Computed values

Crystal, Space group, Case, Method, Remark, N(E) within ~0.4 eV of EF [states/eV per atom]
WMoGe2Si2, P4mm, "V_W^{×} defect, 24-site supercell", GGA-PBEsol, -, 0.248
ordered W0.375Mo0.625, Pmmm, "Nb_W defect (next to 6 Mo and 2 W), 8.33% Nb doping", GGA-PBE, -, 0.562
TaWMo10, I4/mmm, -, optB88-vdW, -, 0.585
SrPtAs, P63/mmc, -, r2SCAN meta-GGA, doubtful, 0.450
ZrCuSiAs, P4/nmm, "Ge substituting for As, 1 in 8", r2SCAN meta-GGA, -, 0.180
TiTa2NbC4, Cmmm, "Ge_C defect (next to 1 Nb, 4 Ta and 1 Ti), 25% Ge doping", GGA-PBEsol, -, 0.399
PtNiSi2, Pmn21, "(100) surface, 5.2 Å film", DFT-LDA, -, 0.456
NbWS4, P-6m2, "Cl_S defect (next to 3 W), 1 out of 16", r2SCAN+rVV10, -, 0.372